With r²SCAN, we obtain for monoclinic TlSbO₂ in P2/c an average volume per atom of 21.2 Å³/atom.
Calculations on cubic TiNbRu₂ in Fm3̄m with GGA-PBEsol yield a magnetic moment per atom of 0.00 μ_B/atom.